When monoclinic MgZn₂Cd₃Se₃Te₃ (space group Cm) is calculated with r2SCAN, the average distance between Mg and its 4 nearest neighbours is 2.705 angstrom and the average distance between Zn and its 4 nearest neighbours is 2.582 angstrom.